First-principles data

* InGaNAs in R3m, +2% biaxial strain in the (11-20) plane: revPBE (remark: doubtful) energy relative to the unstrained cell 3.940 meV/atom
* LaY$_2$ScO$_6$ (lanthanum yttrium scandium oxide) in Cm: MACE-MPA-0+D3(BJ) (machine-learned potential) lowest optical phonon at the zone centre (negative if imaginary) -34.76 cm⁻¹
* Sn2GeSi in Pmm2: GFN1-xTB (tight binding) (remark: without LO-TO splitting) highest zone-center phonon frequency 345 cm⁻¹
* MgZn$_2$Te$_3$ (magnesium zinc telluride) in P3m1: DFT (PBEsol) (remark: without LO-TO splitting) highest zone-center phonon frequency 293 cm⁻¹
* intermetallic NiFe in Pm-3m: DFT-LDA density of states within about 0.2 eV of the Fermi level 1.570 states/eV per atom, spin polarisation near the Fermi level -83.58 %, largest spin moment on one atom 2.623 μB [lab value: Fe0.5Ni0.5 (alloy, Fm-3m): ordered moment = 2.6 μB (for Fe, neutron diffraction and magnetometry)]
* intermetallic MnFePdNi$_5$ in P4/mmm: PW91 net magnetic moment 1.20 μB per atom
* intermetallic TaNb$_3$Bi$_4$ in Pmm2, at 6 GPa: PBE+rVV10L volume 22.0 Å³ per atom
* Cd3CuO4 in C2/m: PBE+D3 net magnetic moment 0.13 μB per atom